Simulation summary

1. LaZrSbO6 (P312): MACE-MPA-0 (machine-learned potential) B_0 120 GPa
2. ScSn2Ge (Cmcm): PET-MAD-S 1.6 (machine-learned potential) B_0 61 GPa
3. ZrTiWSi2 (#65): HSE B_0 191 GPa
4. Pd4Au4Ag (#139): GGA-PBEsol B_0 181 GPa